DFT results

| Compound | Space group | Theory | Bulk modulus K [GPa] |
|---|---|---|---|
| NbMoCo2 | Cmmm | MACE-MPA-0 (machine-learned potential) | 230 |
| MgBaTe₂ | R3̄m | GGA-PBEsol | 40 |